| crystal | symmetry | case | theory | remark | result |
|---|---|---|---|---|---|
| tetragonal Ag4Cl3Br | I-42m | substitutional Te impurity at the Cl site (site 2 of 2), 1 in every 12 substituted | r2SCAN+D3(BJ)-ATM | doubtful | net spin magnetisation per cell 0.333 μB; maximum spin magnetic moment on a single atom 0.096 μB |
| triclinic Li4Mn2Br7Cl | P1 | closely spaced dopants | r²SCAN | - | net spin magnetisation per cell 20 μB; maximum spin magnetic moment on a single atom 4.608 μB; pair binding energy (negative = bound) 0.004 eV |
| cubic zinc polonide (ZnPo) | F-43m | neutral Zn self-interstitial, 32-atom host supercell | PBEsol | doubtful | net spin magnetisation per cell 0.249 μB; maximum spin magnetic moment on a single atom 0.064 μB |
| rhombohedral CdIn2GeO6 | R3 | neutral vacant Cd site, 40-atom host supercell | PBEsol | - | net spin magnetisation per cell 2 μB; maximum spin magnetic moment on a single atom 0.213 μB |
| monoclinic arsenic triselenide (As2Se3) | C2/m | substitutional Nb impurity at the As site (3-fold site), 1 in every 12 substituted | OFR2 | doubtful: the moment doesn't fit the electron count, so bands are partly filled on this k-mesh | net spin magnetisation per cell 0.500 μB; maximum spin magnetic moment on a single atom 0.458 μB |
| AgMnTiS4 | Imma | Pb substituting for Ag, 1 in 4 | HSE06 | - | net spin magnetisation per cell 0.259 μB; maximum spin magnetic moment on a single atom 4.108 μB |
| monoclinic In2GaAlP4 | Pc | neutral vacant P site (next to 1 Al, 2 Ga and 1 In), 32-atom host supercell | r²SCAN | - | net spin magnetisation per cell 0.999 μB; maximum spin magnetic moment on a single atom 0.143 μB |
| rhombohedral SrB2MnO6 | R-3 | neutral antisite Mn on the Sr sublattice, 40-atom host supercell | MS1 | - | net spin magnetisation per cell 17 μB; maximum spin magnetic moment on a single atom 4.639 μB |
| CaTi2O4-type magnesium aluminate | - | substitutional P impurity at the Mg site, doped with 16.7% phosphorus | LDA | - | net spin magnetisation per cell 0.998 μB; maximum spin magnetic moment on a single atom 0.400 μB |
| monoclinic Mg2GeSiO6 | P2_1/c | neutral vacant Ge site, 40-atom host supercell | r2SCAN+D3(BJ) | - | net spin magnetisation per cell 4 μB; maximum spin magnetic moment on a single atom 0.535 μB |
| scheelite-type LiBiF4 | - | substitutional S impurity at the F site, 1 in every 16 substituted | LMBJ | - | net spin magnetisation per cell 1 μB; maximum spin magnetic moment on a single atom 0.721 μB |
| rhombohedral BaPb2I6 | R-3m | neutral vacant I site (site 3 of 3), 36-atom host supercell | rVV10 | doubtful: the moment doesn't fit the electron count, so bands are partly filled on this k-mesh | net spin magnetisation per cell 0.556 μB; maximum spin magnetic moment on a single atom 0.038 μB |
| tetragonal CdHg3Se4 | I-42m | substitutional Bi impurity at the Se site, 1 in every 16 substituted | r²SCAN | doubtful: the moment doesn't fit the electron count, so bands are partly filled on this k-mesh | net spin magnetisation per cell 0.750 μB; maximum spin magnetic moment on a single atom 0.206 μB |
| BC8 silicon | - | substitutional W dopant, 1 in every 64 substituted | r²SCAN | doubtful: the moment doesn't fit the electron count, so bands are partly filled on this k-mesh | net spin magnetisation per cell 1.787 μB; maximum spin magnetic moment on a single atom 1.044 μB |
| gallium nitride (GaN) | - | substitutional Pt impurity at the Ga site, 1 in every 18 substituted | PBEsol | - | net spin magnetisation per cell 3 μB; maximum spin magnetic moment on a single atom 1.087 μB |
| ilmenite-type magnesium metagermanate | - | substitutional Ru impurity at the Ge site, doped with 12.5% ruthenium | OFR2 | - | net spin magnetisation per cell 2 μB; maximum spin magnetic moment on a single atom 1.473 μB |
| chalcopyrite copper gallium diselenide | - | substitutional Ru impurity at the Ga site, 1 in every 8 substituted | SOGGA | - | net spin magnetisation per cell 0.987 μB; maximum spin magnetic moment on a single atom 0.584 μB |
| orthorhombic K3Cu2O4 | Cmcm | neutral vacant K site (6-fold site), 36-atom host supercell | r2SCAN+D3(BJ) | - | net spin magnetisation per cell 3 μB; maximum spin magnetic moment on a single atom 0.586 μB |
| Mg3MnO4 | Pmmm | N substituting for O (site 1 of 3), 1 in 16 | TASK | doubtful | net spin magnetisation per cell 0.006 μB; maximum spin magnetic moment on a single atom 4.509 μB |
| rhombohedral RbK4CuSb2 | R-3m | neutral vacant Rb site, 32-atom host supercell | PBEsol | - | net spin magnetisation per cell 0.925 μB; maximum spin magnetic moment on a single atom 0.032 μB |
| hexagonal SiGe | P6_3mc | substitutional vanadium impurity at the Si site (site 1 of 3), 1 in every 18 substituted | AM05 | doubtful: the moment doesn't fit the electron count, so bands are partly filled on this k-mesh | net spin magnetisation per cell 1.494 μB; maximum spin magnetic moment on a single atom 1.601 μB |
| hexagonal magnesium boron nitride (Mg3BN3) | P6_3/m | neutral antisite B on the N sublattice, 28-atom host supercell | rMS-RPBEl | - | net spin magnetisation per cell 2 μB; maximum spin magnetic moment on a single atom 0.500 μB |
| scheelite-type scandium vanadate | - | substitutional Te impurity at the Sc site, 1 in every 10 substituted | PBEsol | - | net spin magnetisation per cell 1 μB; maximum spin magnetic moment on a single atom 0.117 μB |
| trigonal InGa3N2As2 | P3m1 | neutral vacant As site (next to 3 Ga and 1 In), 32-atom host supercell | HSE06 | doubtful | net spin magnetisation per cell 0.500 μB; maximum spin magnetic moment on a single atom 0.055 μB |